WC+SOC predicts that hexagonal CaCu₃B [P-6m2, No. 187] has an electronic density of states near the Fermi level (within about 0.2 eV) of 0.429 states/eV per atom.
Stillinger-Weber (force field) gives CdHgZn2Te2Se2 [P2] a compression modulus of 59 GPa.